Simulation summary

1. CrIr4 in I4/m, (001) surface, 3.8 Å film: r2SCAN (remark: doubtful) electron work function 5.21 eV
2. NbAu4 (101) surface in I4/m, 10.5 Å thick film: r2SCAN electron work function 5.15 eV
3. BaMnFeP2 (100) surface in I-4m2, 5.7 Å thick film: HSE06 electron work function 3.18 eV
4. Pu2O2S in P-3m1, (11-20) surface, 7.6 Å film: PBEsol+SOC (remark: doubtful) electron work function 2.85 eV
5. RuCuAl4, (100) film, about 12 Å thick, with Ni for the outermost Al: HISS electron work function 4.63 eV
6. V5Sn in Cmmm, (100) surface, 8.7 Å film: v2-sregTM electron work function 4.85 eV
7. RuRh2 (001) surface in I4/mmm, 17.0 Å thick film: HSE06 electron work function 4.74 eV
8. Ti4NbGa3 in I4/mmm, (100) surface, 8.7 Å film: HSE06 electron work function 4.58 eV
9. Ti4NbN4 in I4/m, (100) surface, 10.0 Å film: PBEsol electron work function 3.00 eV
10. In3GaN4 in R-3m, (11-20) surface, 4.8 Å film: vdW-DF2 (remark: doubtful) electron work function 4.78 eV
11. TaRuCoZn (110) surface in F-43m, 16.9 Å thick film: BLYP electron work function 3.97 eV
12. Zr3Al2O (001) surface in P4_132, 3.7 Å thick film: LDA electron work function 3.69 eV
13. V3SiC (110) surface in Cmcm, 8.6 Å thick film: PBEsol electron work function 3.75 eV
14. Ni5CuAl4 (101) surface in P4/mmm, 11.3 Å thick film: PBEsol electron work function 4.34 eV
15. CoPtSe4, point defect V_Co^0 in a sheet, 36-atom simulation cell: rev-vdW-DF2 electron work function 5.50 eV
16. MgTiAu4 (010) surface in Cmmm, 12.9 Å thick film: MS-PBEl electron work function 4.89 eV